When ordered Sc0.75Al0.25N (#221) (uniaxial strain ∥ [001]: -1.5%) is calculated with HSE06, the density is 4.250 g/cm³, the mean distance to the nearest neighbour is 2.172 Å, the shortest distance from Al to its first shell of neighbours is 2.172 Å, the longest distance from Al to its first shell of neighbours is 2.213 Å and the mean transverse strain is 0.362 %.